Calculated properties

crystal & symmetry & case & functional & remark & result \\
\hline
wurtzite GaN & P63mc & O on N's site next to a vacancy of Ga, charge +1, spin 3/2, about Cs symmetry, nucleus: Ga with 4 N at 1.93 to 1.94 Å, 1.94 Å from the atom with the most spin, mean of 2 alike & HSE06 & a state with opposed spins is lower; the ground state is unsure & C$_{Q}$(⁶⁹Ga) 10.8 MHz; η$_{Q}$ 0.10; N↑ − N↓ in the atom's Voronoi cell -0.002 electrons; l = 0 projected spin population in the atom's PAW sphere -0.006 electrons; PAW-sphere p spin population of the atom -0.011 electrons; d contribution to the site's PAW-sphere spin magnetisation 0.010 electrons \\
monoclinic InGaZnO$_{4}$ & P2/m & chromium at the gallium position (Cr$_\text{Ga}$), Ga and Zn ordered in rows, charge +2, spin 1/2, about Cs symmetry, nucleus: Ga with 5 O at 1.86 to 2.10 Å, 3.33 Å from the atom with the most spin, mean of 2 alike & PBEsol on HSE06 geometries & - & C$_{Q}$(⁶⁹Ga) 24.9 MHz; N↑ − N↓ in the atom's Voronoi cell 0.000 electrons \\
β-Ga$_{2}$O$_{3}$ & - & aluminum at the gallium position paired with the oxygen self-interstitial (Al$_\text{Ga}$–O$_\text{i}$), charge -1, spin 1/2, on the Ga site with 6 O at a mean 2.00 Å, about C1 symmetry, nucleus: Ga with 6 O at 1.93 to 2.15 Å, 2.54 Å from the atom with the most spin & DD-PBE0 on HSE06 geometries & this charge is never the stable one & C$_{Q}$(⁶⁹Ga) 20.6 MHz; N↑ − N↓ in the atom's Voronoi cell -0.005 electrons \\